[transition-state theory on HSE06//r2SCAN+rVV10 with r2SCAN+rVV10's prefactor] a single Cu adatom on monolayer 1T-HfSe2 (remark: the same calculation in r2SCAN+rVV10 missed its lab check on barriers; the program warned about an electronic state; may depend on the cell and k-mesh): per-path rate constant for hopping in the lowest-barrier direction at 25 °C = 84000 s⁻¹, per-path rate constant for hopping in the lowest-barrier direction at 100 °C = 2.8e+06 s⁻¹, per-path rate constant for hopping in the lowest-barrier direction at 250 °C = 1.5e+08 s⁻¹, per-path rate constant for hopping in the lowest-barrier direction at 400 °C = 1.4e+09 s⁻¹
[transition-state theory on RPBE with r2SCAN+rVV10's prefactor] V/NiSi(010) (single adatom, clean surface, Pnma setting with b shortest) (remark: the same calculation in r2SCAN+rVV10 missed its lab check on barriers; the adatom is metastable, as it's lower once it enters or rearranges the surface; probably depends on the cell's size; functionals disagree on its spin; the thin slab distorts; the surface is metastable, as it has a lower form): per-path rate constant for hopping in the lowest-barrier direction at 25 °C = 5.4e-10 s⁻¹, per-path rate constant for hopping in the lowest-barrier direction at 100 °C = 1.5e-05 s⁻¹, per-path rate constant for hopping in the lowest-barrier direction at 250 °C = 1.7 s⁻¹, per-path rate constant for hopping in the lowest-barrier direction at 400 °C = 1100 s⁻¹
[transition-state theory on rev-vdW-DF2] Ag adatom on θ-TaN(0001) with 1 ML NH at the next N sites (remark: the same calculation in r2SCAN+rVV10 missed its lab check on barriers; an idealized termination; the prefactor is assumed, and may be tenfold off; only a scale, as the barrier is under 3 kT): per-path rate constant for hopping in the lowest-barrier direction at 25 °C = 3.2e+12 s⁻¹, per-path rate constant for hopping in the lowest-barrier direction at 100 °C = 4.6e+12 s⁻¹, per-path rate constant for hopping in the lowest-barrier direction at 250 °C = 7.5e+12 s⁻¹, per-path rate constant for hopping in the lowest-barrier direction at 400 °C = 1e+13 s⁻¹
[transition-state theory on RPBE with r2SCAN+rVV10's prefactor] a single Si adatom on Os(0001) (remark: the same calculation in r2SCAN+rVV10 missed its lab check on barriers): per-path rate constant for hopping in the lowest-barrier direction at 25 °C = 2.8e+06 s⁻¹, per-path rate constant for hopping in the lowest-barrier direction at 100 °C = 5.2e+07 s⁻¹, per-path rate constant for hopping in the lowest-barrier direction at 250 °C = 1.5e+09 s⁻¹, per-path rate constant for hopping in the lowest-barrier direction at 400 °C = 9.2e+09 s⁻¹
[transition-state theory on rev-vdW-DF2] single Ga adatom on bare Ti-terminated TiN(111) (remark: the same calculation in r2SCAN+rVV10 missed its lab check on barriers; the program warned about an electronic state): per-path rate constant for hopping in the lowest-barrier direction at 25 °C = 8.8e+08 s⁻¹, per-path rate constant for hopping in the lowest-barrier direction at 100 °C = 4.6e+09 s⁻¹, per-path rate constant for hopping in the lowest-barrier direction at 250 °C = 3e+10 s⁻¹, per-path rate constant for hopping in the lowest-barrier direction at 400 °C = 8.3e+10 s⁻¹
[transition-state theory on rev-vdW-DF2 with r2SCAN+rVV10's prefactor] a single Pt adatom on monolayer MoS2 under 3% of biaxial tension (remark: the same calculation in r2SCAN+rVV10 missed its lab check on barriers): per-path rate constant for hopping in the lowest-barrier direction at 25 °C = 22 s⁻¹, per-path rate constant for hopping in the lowest-barrier direction at 100 °C = 3500 s⁻¹, per-path rate constant for hopping in the lowest-barrier direction at 250 °C = 1.1e+06 s⁻¹, per-path rate constant for hopping in the lowest-barrier direction at 400 °C = 2.8e+07 s⁻¹
[transition-state theory on r2SCAN+rVV10] single manganese adatom supported on monolayer SnS2 in the 1T phase (remark: this method missed its lab check on barriers; may depend on the cell and k-mesh; the prefactor is assumed, and may be tenfold off): per-path rate constant for hopping in the lowest-barrier direction at 25 °C = 9.2e-07 s⁻¹, per-path rate constant for hopping in the lowest-barrier direction at 100 °C = 0.0070 s⁻¹, per-path rate constant for hopping in the lowest-barrier direction at 250 °C = 200 s⁻¹, per-path rate constant for hopping in the lowest-barrier direction at 400 °C = 64000 s⁻¹
[transition-state theory on rev-vdW-DF2] isolated Bi atom adsorbed on diamond(111) capped by a full monolayer of H, one per top C atom (remark: the same calculation in r2SCAN+rVV10 missed its lab check on barriers; a barrier under about 0.01 eV isn't resolved; the prefactor is assumed, and may be tenfold off; only a scale, as the barrier is under 3 kT): per-path rate constant for hopping in the lowest-barrier direction at 25 °C = 6.2e+12 s⁻¹, per-path rate constant for hopping in the lowest-barrier direction at 100 °C = 7.8e+12 s⁻¹, per-path rate constant for hopping in the lowest-barrier direction at 250 °C = 1.1e+13 s⁻¹, per-path rate constant for hopping in the lowest-barrier direction at 400 °C = 1.4e+13 s⁻¹